* orthorhombic In4PAs3 (Cmm2, orthorhombic), neutral P vacancy, 32-atom cell, from the pure elements: r²SCAN+D3(BJ) (remark: doubtful: it includes the strain energy of another functional's geometry) defect formation enthalpy ΔHf 3.09 eV